* MgCdHg2S4 (P-4m2): LAK (remark: doubtful: it includes the strain energy of another functional's geometry) mixing enthalpy with respect to P-4m2 MgCd3S4 and P-4m2 MgHg3S4 1.583 meV atom⁻¹
* tetragonal Hg5CdMg2S8 (I-42m): LAK (remark: doubtful: it includes the strain energy of another functional's geometry) mixing enthalpy with respect to P-4m2 MgCd3S4 and P-4m2 MgHg3S4 1.121 meV atom⁻¹